Calculated properties

gas-phase dissociative electron attachment e⁻ + C4F10 → n-C4F9⁻ + F, parent molecule: decafluorobutane / ωB97M-V//ωB97X-D3(BJ) (remark: not checked against measurements) / thermochemical threshold at 0 K 3.16 eV
gas-phase ion-pair formation e⁻ + CF2=CFCH=CH2 → CF2CFCHCH⁺ (rearranged) + H⁻ + e⁻, parent molecule: 1,1,2-trifluoro-1,3-butadiene / B2GP-PLYP-D3(BJ)//ωB97X-D3(BJ) (remark: not checked against measurements) / thermochemical threshold at 0 K 11.40 eV
gas-phase ion-pair formation e⁻ + SiCpF2 → SiF2⁻ + Cp⁺ + e⁻ / B2GP-PLYP-D3(BJ)//ωB97X-D3(BJ) (remark: not checked against measurements) / thermochemical threshold at 0 K 9.01 eV
loss of Br⁻ from InFBr on gas-phase electron attachment to leave neutral InF / PBE0-D3(BJ)//ωB97X-D3(BJ) (remark: not checked against measurements) / thermochemical threshold at 0 K -1.89 eV
loss of H⁻ from AsHBr₂ on gas-phase electron attachment to leave neutral AsBr₂ / r²SCAN-D4//ωB97X-D3(BJ) (remark: not checked against measurements) / thermochemical threshold at 0 K 1.97 eV
fragmentation of a free SiI molecule into the Si⁻ anion and atomic iodine upon electron capture / r²SCAN-D4//ωB97X-D3(BJ) (remark: not checked against measurements) / thermochemical threshold at 0 K 1.61 eV
the gas-phase dissociative ionization e⁻ + SnCl2(OMe2) → SnCl(OMe2)⁺ + Cl + 2 e⁻ / B2GP-PLYP-D3(BJ)//ωB97X-D3(BJ) (remark: not checked against measurements) / thermochemical threshold at 0 K 10.08 eV
gas-phase dissociative electron attachment e⁻ + Ta(OMe) → Ta + OCH3⁻ / r²SCAN-D4//ωB97X-D3(BJ) (remark: not checked against measurements; includes a large, rough spin-orbit shift; an atom's spin-orbit lowering may be too small) / thermochemical threshold at 0 K 2.90 eV
ionizing electron–Re(OH)₃ collision in the gas phase that yields the Re(OH)₂ cation, a neutral OH fragment and 2 free electrons / B2GP-PLYP-D3(BJ)//ωB97X-D3(BJ) (remark: not checked against measurements; includes a large, rough spin-orbit shift; a ground state's spin is unsure) / thermochemical threshold at 0 K 11.61 eV
the gas-phase dissociative ionization e⁻ + PClBr2 → PBr2 + Cl⁺ + 2 e⁻ / ωB97M-V//ωB97X-D3(BJ) (remark: not checked against measurements) / thermochemical threshold at 0 K 16.25 eV
gas-phase dissociative ionization e⁻ + HfCl3(OtBu) → HfCl2(OtBu) + Cl⁺ + 2 e⁻ / B2GP-PLYP-D3(BJ)//ωB97X-D3(BJ) (remark: not checked against measurements) / thermochemical threshold at 0 K 18.23 eV
the gas-phase dissociative electron attachment e⁻ + GeEt2Cl2 → GeEtCl2⁻ + C2H5 / ωB97M-V//ωB97X-D3(BJ) (remark: not checked against measurements) / thermochemical threshold at 0 K 0.33 eV